When aluminum nitride (space group P6_3mc) (wurtzite phase, (0001) biaxial tension, equal in-plane strains, zero stress normal to the plane) is calculated with PBEsol (remark: not checked against measurements; the crystal gives way abruptly), the ideal biaxial strength (first peak of the true stress) is 21.3 GPa and the engineering biaxial strain at the peak stress is 7 %.
When the reaction SiH2I2* → SiH2I* + I* on Si-terminated CoSi2(111) precovered with 16.1 Si per nm² (1.12 nm² cell) is calculated with optB88-vdW//rev-vdW-DF2 (remark: not checked against measurements), the reaction energy (each species adsorbed separately) is -1.07 eV.
When an O atom (bonded to 1 In and 3 Zn; 3.01 Å from the defect) at an O vacancy (charge 0; the missing O was bonded to 2 In and 2 Zn; nearest metals In at 1.7 Å, Zn at 2.3 Å, In at 2.5 Å, Zn at 2.6 Å and Zn at 3.1 Å) in amorphous In-Zn-O with In:Zn = 1:3 is calculated with LAK on r2SCAN geometries (remark: such values missed their lab check; a learned potential made the glass; it may ionize in a larger cell; includes a lasting rearrangement of the glass), the quadrupole coupling C_Q of ¹⁷O is 2.49 MHz.
We ran r2SCAN on r2SCAN+rVV10 geometries on a surface C atom (bonded to 3 H, and to C of the adsorbate; 0.3 Å below the adsorbate-free surface's top heavy atom) beside reacted benzaldehyde (turned into C8H9O (with CH3 from the slab, on Si)) on α-cristobalite SiO2(101) with OSiMe3 and OH coverages of 2.4 and 2.4 nm⁻² (adsorbate coverage of 0.61 per nm²) (remark: one of several forms of this termination; other products may be lower) and found that its Bader charge of C (ground state) is 0.01 e and its Bader charge of C (with the core hole, counting its charge) is -1.07 e.